Computed values

Within optB88-vdW//rev-vdW-DF2, BH₂(ad) on a Ru(0001) slab preloaded with 2.5 acac ligands per nm² (1.59 nm² cell, acac: acetylacetonate) (remark: the same calculation in rev-vdW-DF2 missed its lab check on clean surfaces) is found to have a formation energy (reference species: BH₃(g), H₂(g)) of -1.85 eV.
An O atom (neighbours Ga at 1.92 Å (which has 4 O), Ga at 1.93 Å (4 O), In at 2.14 Å (5 O); 2.51 Å from the defect) at an O vacancy (charge +2; the missing O was bonded to 1 In and 3 Ga; nearest metals Ga at 2.2 Å, In at 2.3 Å, Ga at 2.5 Å, Ga at 2.6 Å and Ga at 3.0 Å) in amorphous In-Ga-Zn oxide (In:Ga:Zn = 1:3:2) (1 eV broadening, energy scale calibrated to ZnO's measured peak) was studied in r2SCAN with half a core hole (remark: not checked against measurements; a learned potential made the glass), where its O K-edge absorption intensity at the top of peak 1 of 4 (as a cross section) equals 1.13 Mb, its oxygen K-edge photoabsorption cross section at peak 2 of 4 equals 0.96 Mb, its O K-edge absorption cross section at the 3rd of 4 peaks equals 0.49 Mb and its σ_peak (O K-edge, peak 4 of 4) equals 0.45 Mb.
Within DD-r2SCAN, C in an interstitial position in β-trisilicon tetranitride (P6₃/m) (net spin 1 μB at charge -1 and 0 μB at charge -2, in a metastable form at charge -1) (remark: such values missed their lab check) is found to have a luminescence band width at 0 K for capture of an electron by the defect with charge -1 of 0.44 eV and a spectral width of the emission at T = 0 K (h⁺ capture, initial q = -2) of 0.64 eV.
In on free-standing 1L h-BN with a V_B whose 3 under-coordinated rim atoms are replaced by O was studied in rev-vdW-DF2 on r2SCAN+rVV10 geometries (remark: not checked against measurements), where its activation energy for penetration of the sheet from the site where it lands equals 4.88 eV.